Calculated properties

Compound & System & Functional & Remark & Result \\
\hline
the aqueous cleavage of the Si-Si bond of SiH2(OH)-SiH3 (a cluster model of silicon) by OH⁻ & 3 further explicit waters, etchant at 1 mol/L, associative path & LC-ωPBE-D3(BJ)/SMD//B3LYP-D4 & this method missed its lab check & Gibbs energy of the reactant complex relative to the separated reactants (25 °C) -3.8 kJ/mol; Gibbs energy of the first transition state relative to the separated reactants (Si-O forms, 25 °C) 47.7 kJ/mol; Gibbs energy of the first intermediate relative to the separated reactants (adduct, 25 °C) 18.2 kJ/mol; Gibbs energy of the second transition state relative to the separated reactants (Si-Si breaks, 25 °C) 39.8 kJ/mol; Gibbs energy of the second intermediate relative to the separated reactants (with the bond broken and a new group on the center, 25 °C) 8.6 kJ/mol; Gibbs energy of the third transition state relative to the separated reactants (H transfer, 25 °C) 6.5 kJ/mol \\
the aqueous cleavage of the Si-Ge bond of SiH2(OH)-GeH3 (a cluster model of SiGe) by water & 3 further explicit waters, in pure water, associative path & ωB97M-V/SMD//B3LYP-D4 & this method missed its lab check & Gibbs energy of the reactant complex relative to the separated reactants (25 °C) 16.3 kJ/mol; Gibbs energy of the first intermediate relative to the separated reactants (adduct, 25 °C) 94.0 kJ/mol; Gibbs energy of the second intermediate relative to the separated reactants (with the bond broken and a new group on the center, 25 °C) 54.7 kJ/mol; Gibbs energy of the third transition state relative to the separated reactants (2 H transfers, 25 °C) 64.5 kJ/mol; Gibbs energy of the product complex relative to the separated reactants (25 °C) -76.0 kJ/mol \\
the aqueous cleavage of the Ge-O bond of GeF3-OSiH3 (a cluster model of SiGe's oxide) by OH⁻ & 3 further explicit waters, etchant at 1 mol/L, associative path & r2SCAN-D4/SMD//B3LYP-D4 & this method missed its lab check & Gibbs energy of the reactant complex relative to the separated reactants (25 °C) 35.6 kJ/mol; Gibbs energy of the first intermediate relative to the separated reactants (adduct, 25 °C) -121.9 kJ/mol; Gibbs energy of the second transition state relative to the separated reactants (Ge-O forms, 25 °C) -107.8 kJ/mol; Gibbs energy of the second intermediate relative to the separated reactants (adduct, 25 °C) -127.3 kJ/mol; Gibbs energy of the third transition state relative to the separated reactants (2 H transfers, 25 °C) -104.3 kJ/mol; Gibbs energy of the third intermediate relative to the separated reactants (adduct, 25 °C) -109.7 kJ/mol \\
the aqueous cleavage of the Nb-N bond of NbO(OH)2-NHNbO(OH)2 (a cluster model of the oxidised surface of a nitride of Nb) by F⁻ & 3 further explicit waters, etchant at 1 mol/L, a path on which the metal first binds the new group & ωB97M-V/C-PCM//B3LYP-D4 & this method missed its lab check; includes the metal's uptake of water; the metal may hold too few waters; forms with a further bridge, which can be much lower, were left out & Gibbs energy of the reactant complex relative to the separated reactants (25 °C) -62.6 kJ/mol; Gibbs energy of the first transition state relative to the separated reactants (Nb-F forms, 25 °C) -60.9 kJ/mol; Gibbs energy of the intermediate relative to the separated reactants (with the bond whole and a new group other than water on the metal, 25 °C) -124.5 kJ/mol; Gibbs energy of the product complex relative to the separated reactants (25 °C) -149.2 kJ/mol \\
Sc-O bond breaking by HF(aq) in Sc2O3 modeled as a Sc(OH)F(H2O)-OSc(OH)2(H2O) cluster & pathway with the entering group first bound to the metal, at 1 M etchant with 3 more explicit waters & PBE0-D3(BJ)/SMD//B3LYP-D4 & this method missed its lab check; includes the metal's uptake of water; the metal may hold too few waters; forms with a further bridge, which can be much lower, were left out & Gibbs energy of the reactant complex relative to the separated reactants (25 °C) -65.1 kJ/mol; Gibbs energy of the first transition state relative to the separated reactants (Sc-F forms, 25 °C) -25.4 kJ/mol; Gibbs energy of the intermediate relative to the separated reactants (with the bond whole and a new group other than water on the metal, 25 °C) -90.2 kJ/mol; Gibbs energy of the second transition state relative to the separated reactants (Sc-O breaks, 25 °C) -44.6 kJ/mol; Gibbs energy of the product complex relative to the separated reactants (25 °C) -79.3 kJ/mol \\
aqueous cleavage of the Si-Si bond of SiF-Si under the dimer of a nine-atom cage cut from Si(100) and capped with H (a cluster model of silicon) by water & +3 explicit H2O, pure H2O, direct, no adduct & PBE0-D3(BJ)/SMD//B3LYP-D4 & this method missed its lab check & Gibbs energy of the reactant complex relative to the separated reactants (25 °C) 22.6 kJ/mol; Gibbs energy of the intermediate relative to the separated reactants (with the bond broken and a new group on the center, 25 °C) 71.4 kJ/mol; Gibbs energy of the second transition state relative to the separated reactants (2 H transfers, 25 °C) 68.1 kJ/mol; Gibbs energy of the product complex relative to the separated reactants (25 °C) -54.3 kJ/mol \\
Al–O cleavage of [Al(OH)3-OSi(OH)3]⁻(aq) by HF2⁻(aq) (Al silicate cluster model) & pathway with the entering group first bound to the metal, at 1 M etchant with 3 more explicit waters & LC-ωPBE-D3(BJ)/SMD//B3LYP-D4 & this method missed its lab check; continuum solvation is poor at so high a charge; includes the metal's uptake of water; the metal may hold too few waters; forms with a further bridge, which can be much lower, were left out & Gibbs energy of the reactant complex relative to the separated reactants (25 °C) 7.6 kJ/mol; Gibbs energy of the first transition state relative to the separated reactants (Al-F forms, 25 °C) 39.0 kJ/mol; Gibbs energy of the first intermediate relative to the separated reactants (with the bond whole and a new group other than water on the metal, 25 °C) -19.2 kJ/mol; Gibbs energy of the second transition state relative to the separated reactants (Al-F forms, 25 °C) 4.1 kJ/mol; Gibbs energy of the second intermediate relative to the separated reactants (with the bond whole and a new group other than water on the metal, 25 °C) -12.1 kJ/mol; Gibbs energy of the third transition state relative to the separated reactants (Al-O breaks, 25 °C) 26.2 kJ/mol \\
aqueous cleavage of the Si-Si bond of SiH2(OH)-SiH2PH2 (a cluster model of phosphorus-doped silicon) by water & +3 explicit H2O, pure H2O, direct, no adduct & DLPNO-CCSD(T)/CBS//B3LYP-D4 plus ωB97M-V/SMD solvation & this method missed its lab check & Gibbs energy of the reactant complex relative to the separated reactants (25 °C) 19.3 kJ/mol; Gibbs energy of the first transition state relative to the separated reactants (Si-O forms, Si-Si breaks and H transfer, 25 °C) 114.8 kJ/mol; Gibbs energy of the intermediate relative to the separated reactants (with the bond broken and a new group on the center, 25 °C) 91.7 kJ/mol; Gibbs energy of the second transition state relative to the separated reactants (H transfer, 25 °C) 95.0 kJ/mol; Gibbs energy of the product complex relative to the separated reactants (25 °C) -82.2 kJ/mol \\